DFT results

1. wurtzite GaN (space group P63mc, hexagonal), pair made of a fluorine-on-nitrogen substitution and a phosphorus-on-nitrogen substitution (FN–PN), most stable geometry for each charge state: HSE06 hybrid DFT (remark: not checked against measurements) change in defect formation energy at -1.5% volumetric strain under hydrostatic deformation, charge state +2, Fermi level at the VBM 390 meV, change in defect formation energy at +1.5% volumetric strain under hydrostatic deformation, charge state +2, Fermi level at the VBM -384 meV, formation enthalpy change of the defect in charge state +2 with -2% equibiaxial strain in the (001) plane, Fermi energy at the valence-band edge 954 meV, formation enthalpy change of the defect in charge state +2 with +2% equibiaxial strain in the (001) plane, Fermi energy at the valence-band edge -681 meV, strain-induced shift in formation energy for the lowest-energy defect orientation, uniaxial stress along [100], -1% strain, q = +2, E_F = E_VBM 224 meV, strain-induced shift in formation energy for the lowest-energy defect orientation, uniaxial stress along [100], +1% strain, q = +2, E_F = E_VBM -98 meV
2. orthorhombic ScRuSi: r2SCAN + Boltzmann transport (remark: this method missed its lab check; the mean free path is too short for Boltzmann transport to be reliable) a-axis phonon-limited resistivity at 295 K 131 uOhm cm, ρ_ph along the b axis at 295 K 45.1 uOhm cm, c-axis phonon-limited resistivity at 295 K 68.6 uOhm cm, phonon-limited electrical resistivity at 295 K, averaged over directions 67.6 uOhm cm
3. unsupported (100) nanosheet comprising 6 cationic layers of antipolar Pbca-ZrO2, 1 adsorbed HCl per face per 27 Å² surface unit cell, indices based on a 10.1 × 5.3 × 5.1 Å unit cell: HSE06 on r2SCAN+rVV10 geometries (remark: not checked against measurements; sensitive to the arrangement of H; the k-mesh can miss a band edge) electron affinity from the bulk CBM, averaged over both surfaces 3.69 eV
4. c-BN, boron self-interstitial (B_i), charge +2, spin 1/2, about C3v symmetry, nucleus: B with 4 N at 1.55 to 1.59 Å, 2.48 Å from the atom with the most spin: PBEsol on HSE06 geometries (remark: this charge is never the stable one) isotropic component of the boron-11 hyperfine interaction 18.0 MHz, b(¹¹B) (A∥ = a + 2b) 1.28 MHz, ¹¹B quadrupolar coupling constant C_Q -0.42 MHz, net unpaired spin inside the atomic Voronoi polyhedron 0.018 electrons
5. ML GeSe (structure type: SnS), with +4% strain applied along zigzag at constant armchair lattice parameter, initialized polar and then relaxed: r2SCAN+rVV10 (remark: not checked against measurements) 2D stress σ along the armchair direction (σ > 0 for tension) 0.75 N/m, σ_zigzag (2D, tension positive) 1.64 N/m
6. wurtzite AlN, silicon-on-nitrogen substitution (SiN), direction-averaged, q = -1, n_def = 1e20 cm⁻³, carrier-phonon scattering not included: r2SCAN + T-matrix and Boltzmann transport (remark: this method missed its lab check on dopants that give free carriers; the defect's scattering is probably a little low; the change in the bonds probably reaches beyond the atoms calculated) relative reduction in κ_ph (300 K) 58 %, thermal resistivity increment ΔW (300 K) 4.0 m K/kW
7. the aqueous conversion of [Pb(SO4)(H2O)3] (distorted seesaw, singlet, ligand bound by 1 sulfuryl O) to [Pb(SO4)(H2O)4] (square pyramidal, singlet, ligand bound by 1 sulfuryl O), balanced by liquid water; ligand, in any protonation state: sulfate: PBE0-D3(BJ)/SMD//B3LYP-D4 with no outer waters (remark: not checked against measurements) Gibbs energy change under standard-state conditions at 25 °C 9.9 kJ mol⁻¹
8. a-InZnO (In:Zn = 5:1), In atom (bonded to 6 O at 2.13 to 2.39 Å), quenched, defect-free, sample ID 2: LAK on r2SCAN geometries (remark: such values missed their lab check, which had only other elements; a learned potential made the glass) QCC C_Q for In-115 221 MHz
9. an isolated pair of neutral P and Sc atoms, lowest electronic state found, positive if the Sc end is positive: scalar-relativistic r2SCAN dipole moment at a separation of 1 Å 2.21 D, dipole moment at a separation of 1.1 Å 2.44 D, dipole moment at a separation of 1.2 Å 2.49 D, dipole moment at a separation of 1.3 Å -0.85 D, dipole moment at a separation of 1.4 Å 0.61 D, dipole moment at a separation of 1.5 Å 1.67 D
10. gaseous CH2ClCH2Cl, name: 1,2-dichloroethane: B2GP-PLYP-D3(BJ)//ωB97X-D3(BJ) vertical ionisation energy (VIE) 11.04 eV, adiabatic ionization potential 10.55 eV
11. loss of one H atom from adsorbed PH2 to the surface, forming PH* and H*, on Si-terminated Mo3Si(110): rev-vdW-DF2 (remark: this method missed its lab check) activation energy (E_a) relative to the adsorbed reactant state 0.25 eV
12. isolated Mg⁰–Os⁰ atom pair, lowest state found, referenced to the free atoms: scalar-relativistic ωB97M-V (remark: not checked against measurements) pair interaction energy at an interatomic distance of 0.25 Å 8632.4 eV, pair interaction energy at an interatomic distance of 0.3 Å 5493.3 eV, pair interaction energy at an interatomic distance of 0.35 Å 3676.3 eV, pair interaction energy at an interatomic distance of 0.4 Å 2561.5 eV, pair interaction energy at an interatomic distance of 0.45 Å 1831.8 eV, pair interaction energy at an interatomic distance of 0.5 Å 1328.3 eV
13. substitutional F at the O site in a-InGaZnO with In:Ga:Zn = 1:1:4, O site originally coordinated by four Zn atoms at 1.94, 1.99, 2.01 and 2.02 Å: HSE06 (relaxed in HSE06) (remark: a learned potential made the glass; not checked against measurements; one site in one model; may include the glass's own relaxation; in a larger cell the conduction band may take its electrons) (+1/-1) level's depth below the conduction band minimum -0.74 eV
14. O vacancy decorated with 2 H atoms near the amorphous Al2O3/amorphous InGa3Zn2O8 interface, a-Al2O3 side of interface 2, d = 0.4 Å: HISS (remark: one site in one model; includes a wider rearrangement of the stack; a lower structure may be missing; the passivant doesn't stay bonded at the defect; an unsure charge correction; not checked against measurements) energy required to remove 2 H as free atoms, with E_F at the VBM of amorphous InGa3Zn2O8 11.45 eV, total detachment energy of 2 H to free atoms, Fermi level at midgap of amorphous InGa3Zn2O8 7.64 eV
15. Cl replacing Ni at a (111) twin boundary in NiSi (MnP-type), solute coverage 0.88 atoms/nm²: LAK + Landauer transport (remark: the same calculation in r2SCAN missed its lab check on pure metals' clean boundaries; may not be converged) solute contribution to the specific grain boundary resistance 0.040 fΩ m², specific resistance (resistance × area) 1.67 fΩ m², mean electron reflection probability 50.3 %, Landauer conductance per unit area 0.3015 ×10¹⁵ S/m²
16. the reaction RuO4(g) + 4 HCOOH(g) → Ru(s) + 4 CO2(g) + 4 H2O(g): CCSD(T) with measured sublimation enthalpies reaction enthalpy at 298 K -8.52 eV
17. tetragonal rutile SnO2, scandium-on-tin substitution (ScSn), charge state -1: r2SCAN meta-GGA Sc–O distance to the 6 nearest O neighbors 2.10 Å, radial force constant k_r between Sc and each of its 6 nearest O neighbours 4.1 eV/Å²
18. Zn-doped monoclinic ZrO2 (P21/c) with Zn on 3.12% of cation sites and charge-compensating vacancies on 1.56% of O sites, polar-phase (001) in-plane lattice, ε_∥ = 0%, this phase in its lowest-energy epitaxial orientation, single quasirandom Zr31ZnO63 supercell: r2SCAN meta-GGA (remark: not checked against measurements) shortest pseudocubic lattice parameter 5.070 Å, intermediate pseudo-cubic cell parameter 5.280 Å, largest of the three pseudocubic cell lengths 5.311 Å
19. Cu(NH3)5²⁺ (aq), square pyramidal, doublet: B3LYP-D4/C-PCM with 12 explicit outer waters mean length of the Cu–ammine bonds 2.123 Å, number of H-bonds donated to outer-shell waters 5, total number of HBs accepted from the outer solvating waters 0.00
20. SiO2 on the polar faces of 4H-SiC, C atom (bonded to 1 C at 1.67 Å and 3 Si at 1.93 to 1.94 Å; bonded to the added C; 5.9 Å into the 4H-SiC from the interface at the C face (000-1) of 4H-SiC) at C on Si's site (charge 0; 6.4 Å into the 4H-SiC from the interface at the C face (000-1) of 4H-SiC) in a stack: PBEsol ΔSCF on HSE06 geometries (remark: atoms' shifts narrowly missed their lab check; one small model of the interface) C 1s core-level shift (CLS) referenced to the same atom in the defect-free cell 0.64 eV, C 1s chemical shift due to initial-state effects, relative to the same atom in the defect-free system 0.76 eV, ΔE_B^final(C 1s), screening term only, vs. the same atom without the defect -0.12 eV
21. alpha-ZrSi (space group Pnma, orthorhombic), r²SCAN geometry, b < c < a setting: r2SCAN meta-GGA ballistic conductance per unit area across the (111) plane 0.244 ×10¹⁵ S/m²
22. methylated amorphous SiO2 (a model of SiOCH), with 2.8 Si-CH3 and 1.4 OH per nm², reaction O-[C4H12NSi]* + Ru(acac)3 → O-Ru(acac)2* + [C4H12NSi]acac (Ru(acac)3 = tris(acetylacetonato)ruthenium) at a full inhibitor layer of bis(dimethylamino)dimethylsilane (bound by SiMe2(NMe2)2 + H* → SiC4H12N* + C2H7N; 0.7 per nm²), 1.45 nm² cell, gas at 10 Pa: transition-state theory on r2SCAN+rVV10 (remark: not checked against measurements; a higher saddle may lie on the way; crowded by its periodic images; one patch of a glass that a learned potential made; the slab may have a lower form; with estimated vibrations) log10(r_net / s⁻¹) per site at 150 °C, competing reactions neglected -36.2, log10(r_net / s⁻¹) per site at 250 °C, competing reactions neglected -30.2, log10(r_net / s⁻¹) per site at 350 °C, competing reactions neglected -26.1
23. a Ga dangling bond (backed by three N) near the interface of Al2O3 on Al0.25Ga0.75N(0001), 0.9 Å into the Al0.25Ga0.75N from interface 1, the Ga face, (0001), of Al0.25Ga0.75N against Al2O3, total charge 0, reaction: Ga• + NH3 → Ga-NH2 + H: LC-ωPBE + transition-state theory with a kT/h prefactor (remark: one path at one site in one model; the released atom ends up bonded, not free; not checked against measurements) log10 of the reverse-reaction rate per second with zero-point vibrational energy correction, 125 °C 7.4, log10 of the reverse-reaction rate per second with zero-point vibrational energy correction, 400 °C 9.9
24. a-InGaZnO (In:Ga:Zn = 10:1:1), O atom (bonded to 2 Ga and 1 Zn; 3.12 Å from the defect) at an O vacancy (charge +2; the missing O was bonded to 2 In, 1 Ga and 1 Zn; nearest metals Zn at 1.9 Å, In at 2.3 Å, In at 2.5 Å, Ga at 2.5 Å and Ga at 3.6 Å): r2SCAN meta-GGA (remark: not checked against measurements; a learned potential made the glass; without the cell's charged background, about 0.2 eV higher per unit of positive charge; with the core hole its sign may differ) O 1s binding energy shift in the initial-state approximation, relative to the O mean in the pristine film 0.61 eV, initial-state O 1s core-level binding energy shift relative to the same atom in the defect-free structure 0.18 eV